DFT results

Crystal  Symmetry  measured  Theory  Remark  Magnetic moment [μB per atom]
potassium sodium iron chloride K<sub>3</sub>NaFeCl<sub>6</sub>  No. 5  -  r2SCAN+U+rVV10  -  0.00
MnKCl<sub>2</sub>F  No. 123  -  r2SCAN+U  -  0.00
perovskite dysprosium cobaltate  -  -  DFT-r2SCAN  4f moments left out  0.00
magnesium scandium selenide spinel  -  -  DFT-r2SCAN  -  0.00
MgCu2-type SrAl2  Fd-3m  -  DFT-r2SCAN  -  0.00
KNaPdC2  P21/m  -  DFT-r2SCAN  -  0.00
titanium molybdenum arsenide TiMoAs<sub>4</sub>  No. 8  -  DFT-PBE  -  0.00
NaOH (caustic soda)  No. 70  -  DFT-PBE  -  0.00
barium hafnium telluride Ba<sub>2</sub>HfTe<sub>4</sub>  No. 12  -  r2SCAN+rVV10  -  0.00
W3CoB3  Cmcm  -  DFT-r2SCAN  -  0.00
sodium samarium selenide NaSmSe<sub>2</sub>  No. 227  -  DFT-PBE  4f moments left out  0.00
sodium copper iron selenide NaCuFe<sub>2</sub>Se<sub>4</sub>  No. 8  -  DFT-r2SCAN  -  0.00
cesium rubidium telluride CsRbTe  No. 189  -  r2SCAN+rVV10  -  0.00
calcium manganese oxide Ca<sub>5</sub>Mn<sub>4</sub>O<sub>10</sub>  No. 2  -  r2SCAN+U  the magnetic order is undecided  0.11
lanthanum osmium boride La<sub>2</sub>Os<sub>3</sub>B<sub>5</sub>  No. 5  -  DFT-r2SCAN  -  0.00
cesium sodium tungsten sulfide CsNaWS<sub>4</sub>  No. 82  -  r2SCAN+rVV10  -  0.00
AuCOCl  No. 63  -  HSE06+D3  -  0.00
calcium manganese tin germanide Ca<sub>3</sub>Mn<sub>3</sub>SnGe<sub>2</sub>  No. 129  -  r2SCAN+rVV10  -  0.00
Cs5BiO5  P1  -  DFT-r2SCAN  -  0.00
Na<sub>4</sub>Te<sub>2</sub>CO<sub>3</sub>  No. 187  -  DFT-r2SCAN  -  0.00
Ba<sub>2</sub>Pt intermetallic  No. 166  -  DFT-r2SCAN  -  0.00
TaKB<sub>2</sub>O<sub>6</sub>  No. 31  -  DFT-HSE06  -  0.00
GdNbN2  P63/mmc  -  DFT-r2SCAN  -  1.75
TiMnSn4  P4/nbm  -  DFT-r2SCAN  -  0.22
Ta<sub>2</sub>Hf<sub>3</sub>CP<sub>3</sub>  No. 193  -  DFT-r2SCAN  -  0.00
iron hydride Fe<sub>8</sub>H  No. 119  -  DFT-r2SCAN  -  2.31
manganese vanadium oxide MnVO<sub>4</sub>  No. 109  -  DFT-r2SCAN  -  0.67
potassium sodium ruthenium arsenide KNaRu<sub>4</sub>As<sub>4</sub>  No. 123  -  DFT-r2SCAN  -  0.00
cobalt manganese oxide CoMnO<sub>3</sub>  No. 65  CoMnO3 (ilmenite, R-3): saturation moment per atom 0.144 μB (extrapolated to 0 K and infinite field)  r2SCAN+U  -  0.00
KBiMn2O6  Ima2  -  DFT-PBE  -  0.00
magnesium platinum oxide MgPt<sub>3</sub>O<sub>6</sub>  No. 65  -  DFT-r2SCAN  -  0.00
Mn<sub>2</sub>Ba<sub>3</sub>As<sub>2</sub>Te<sub>2</sub>  No. 139  -  DFT-r2SCAN  -  0.00